Simulation summary

[DFT (LDA)] orthorhombic In5GaP2Sb4 [Pmm2], cadmium-for-indium substitution (site 4 of 5), 1 in 10 (remark: doubtful: it includes the strain energy of another functional's geometry): substitution energy = 0.40 eV
[DFT (LDA)] (101)-oriented tetragonal K2SCl4Br2 surface [I4/m], 22.7 Å film (remark: doubtful: it includes the strain energy of another functional's geometry): surface energy = 0.10 J/m2
[SevenNet-0 (machine-learned potential)] monoclinic Cu2SiS3 [Cc], Ga substituting for Si, 1 in 6: substitution energy = -0.35 eV
[DFT-r2SCAN] monoclinic In7P6Sb [Cm]: lattice constant a = 7.338 Å, lattice constant b = 4.237 Å, lattice constant c = 24.45 Å
[DFT-HSE06] (100)-oriented tetragonal Sr-Pt-Ga-Al compound SrPt2GaAl surface [I-4m2], 8.4 Å film (remark: doubtful: it includes the strain energy of another functional's geometry): surface energy = 1.07 J/m2
[DFT-PBEsol] tetragonal NpPd2Ge2 (neptunium palladium germanide) [I4/mmm], (100) facet, 6.2 Å film: density of states within about 0.2 eV of the Fermi level = 1.839 states/eV per atom, spin polarisation near the Fermi level = 67.89 %
[SevenNet-0 (machine-learned potential)] rhombohedral SrLa2HfO6 (strontium lanthanum hafnium oxide) [R3], phosphorus-for-oxygen substitution (next to 1 Hf, 2 La and 1 Sr), 1 in 18: substitution energy = 5.57 eV
[DFT-PBEsol] tetragonal Ca-Ag-Zn compound CaAg2Zn2 [I4/mmm], neutral zinc-site vacancy, 25-atom cell: density of states within about 0.4 eV of the Fermi level = 0.453 states/eV per atom
[r²SCAN+rVV10] monoclinic AlNbO4 [C2/m], Zr substituting for Al, 1 in 6 (remark: doubtful: it includes the strain energy of another functional's geometry): substitution energy = 0.49 eV
[r²SCAN+D3(BJ)] AgS2 [Fmmm], Cd substituting for Ag, 1 in 10: density of states within about 0.4 eV of the Fermi level = 0.178 states/eV per atom
[MS-B86bl] orthorhombic Mg-Ir-Cu compound Mg3IrCu [Cmcm] (remark: doubtful: it includes the strain energy of another functional's geometry): energy of formation = -0.16 eV/atom
[DFT-PBEsol] orthorhombic Pt-Au compound PtAu [Pmmn]: volume = 16.0 Å³/atom
[DFT-PBEsol] (110)-oriented tetragonal Fe-Pt-Cu compound FePtCu2 surface [P4mm], 3.8 Å film: surface energy = 2.13 J/m2
[DFT-PBEsol] HgZn2SSe2 [I-4m2]: mean electron mass = 0.05 m_e
[DFT-HSE06] In2GaBSb4 [Pmm2], neutral Ga-on-In antisite, 32-atom cell, from the pure elements (remark: doubtful: it includes the strain energy of another functional's geometry): defect formation energy = -0.18 eV
[PET-MAD-S 1.6 (machine-learned potential)] (100)-oriented monoclinic Au-Ag-Zn compound AuAg5Zn6 surface [C2/m], 20.3 Å film (remark: doubtful): surface energy = 0.93 J/m2